DFT results

| compound | space group | system | method | remark | result |
|---|---|---|---|---|---|
| HfO2 | Pca21 | interstitial H next to interstitial O, charge 0, spin 1/2, about C1 symmetry, nucleus: Hf with 7 O at 2.09 to 2.21 Å, 3.6 Å from the atom with the most spin | PBEsol on HSE06 geometries | this charge is never the stable one; the electron may be partly the host's own; the isotropic part lacks core polarization | A<sub>iso</sub>(¹⁷⁷Hf) -11.1 MHz; ¹⁷⁷Hf anisotropic hyperfine parameter b (A∥ = a + 2b) 0.74 MHz |
| monoclinic ZrO<sub>2</sub> | #14 | As<sub>Zr</sub> center, charge -2, spin 1/2, about C1 symmetry, nucleus: O with 2 Zr at 1.97 to 1.98 Å, 2.61 Å from the atom with the most spin | PBEsol on HSE06 geometries | this charge is never the stable one | isotropic ¹⁷O hyperfine constant A<sub>iso</sub> -26.0 MHz; ¹⁷O anisotropic hfi parameter (A∥ − a)/2 -3.95 MHz; C<sub>Q</sub>(¹⁷O) 0.79 MHz; net unpaired spin inside the atomic Voronoi polyhedron 0.036 electrons |